Simulation summary

1. the reaction CHNH2* → CNH2* + H* on Si-terminated HfSi(210) (axes b < c < a): harmonic transition-state theory on rev-vdW-DF2 (remark: this method missed its lab check on barriers) lg(k_fwd/s⁻¹) at 200 °C 2.8, lg(k_fwd/s⁻¹) at 300 °C 4.7, lg(k_fwd/s⁻¹) at 400 °C 5.9, common logarithm of the rate constant of the back reaction in s⁻¹ per site, at 300 °C and unit coverages 7.6